{"compound": "cubic InP", "space_group": "No. 216", "system": "(110) surface, 12.6 Å slab", "method": "HSE06@PBE", "electron affinity [eV]": 4.0, "measured": "electron affinity 4.38 eV (single crystal, (110) face, photoelectric threshold minus gap)"}
{"compound": "monoclinic MoSSe", "space_group": "No. 8", "system": "isolated sheet, number of layers: 2", "method": "PBE+D3(BJ)", "remark": "doubtful", "electron affinity [eV]": 4.1}
{"compound": "rhombohedral PbSnSe2", "space_group": "No. 166", "system": "(11-20) surface, 8.5 Å slab", "method": "DFT (r2SCAN)", "electron affinity [eV]": 3.6}
{"compound": "orthorhombic ordered Hf0.5Ti0.5O2", "space_group": "No. 51", "system": "(100) surface, 5.8 Å slab", "method": "WC", "electron affinity [eV]": 4.4}
{"compound": "Hf2Zr2Se3S5", "system": "sheet", "method": "BLYP", "electron affinity [eV]": 5.0}
{"compound": "trigonal Al6As5P", "space_group": "No. 157", "system": "(10-10) surface, 6.0 Å slab", "method": "hybrid DFT (HSE06)", "electron affinity [eV]": 4.3}
{"compound": "monoclinic PdSeO3", "space_group": "No. 11", "system": "isolated sheet, 1L", "method": "HSE06@PBE", "electron affinity [eV]": 3.8}
{"compound": "SiP", "system": "sheet", "method": "LAK", "electron affinity [eV]": 3.7}
{"compound": "ZrPtS2Se2", "space_group": "Pm", "system": "sheet, 4 layers", "method": "DFT (LDA)", "remark": "doubtful", "electron affinity [eV]": 5.2}
{"compound": "rock-salt RbBr", "space_group": "Fm-3m", "system": "(001) surface, 13.6 Å film", "method": "hybrid DFT (HSE06)", "electron affinity [eV]": 1.3}
{"compound": "zinc-blende InSb", "space_group": "F-43m", "system": "(110) surface, 4.6 Å film", "method": "RPBE", "electron affinity [eV]": 3.3, "measured": "electron affinity 4.59 eV (single crystal, (110) face, photoelectric threshold minus gap)"}
{"compound": "hexagonal ZnTe", "space_group": "No. 186", "system": "(10-10) surface, 14.8 Å slab", "method": "HSE06@PBE", "electron affinity [eV]": 3.1, "measured": "ZnTe (zincblende, F-43m): electron affinity 3.53 eV"}
{"compound": "GaAs", "system": "(10-10) surface slab, ca. 10 Å thick", "method": "DFT-PBE", "electron affinity [eV]": 3.8}
{"compound": "β-NaAlO2", "system": "(010) surface, 3.5 Å slab", "method": "DFT-PBE", "electron affinity [eV]": 2.7}
{"compound": "1T-HfS2", "space_group": "No. 164", "system": "isolated sheet, number of layers: 3", "method": "DFT-PBEsol", "electron affinity [eV]": 5.3}
{"compound": "orthorhombic FeAlF5", "space_group": "No. 71", "system": "(100) surface, 9.0 Å slab", "method": "DFT-PBEsol", "electron affinity [eV]": 4.3}
{"compound": "MgO", "space_group": "Fm-3m", "system": "(110) surface, 11.9 Å film", "method": "DFT-PBEsol", "electron affinity [eV]": 2.5, "measured": "MgO (Fm-3m): electron affinity 0.85 eV"}
{"compound": "monoclinic ordered Sc2Se0.5Te2.5", "space_group": "No. 8", "system": "isolated sheet, 1L", "method": "rev-vdW-DF2", "electron affinity [eV]": 5.1}
{"compound": "PbF2", "space_group": "Fm-3m", "system": "(111) surface, 17.0 Å film", "method": "DFT-PBEsol", "electron affinity [eV]": 2.5}
{"compound": "BaH2", "space_group": "Pnma", "system": "(010) surface, 10.3 Å film", "method": "DFT-PBEsol", "electron affinity [eV]": 1.1}
{"compound": "HfSSe", "system": "V_{Hf}^0 (next to 1 S and 5 Se) in a sheet, 27-atom supercell", "method": "DFT-PBEsol", "remark": "doubtful", "electron affinity [eV]": 4.9}
{"compound": "CaCl2", "space_group": "Fm-3m", "system": "(110) surface, 4.7 Å film", "method": "DFT-PBE", "electron affinity [eV]": 1.9}
{"compound": "CdZnTe2", "space_group": "P3m1", "system": "(11-20) surface, 6.6 Å film", "method": "HSE06@PBE", "electron affinity [eV]": 3.3}
{"compound": "monoclinic SnPtSe4", "space_group": "No. 12", "system": "isolated sheet, number of layers: 2", "method": "rev-vdW-DF2", "electron affinity [eV]": 5.0}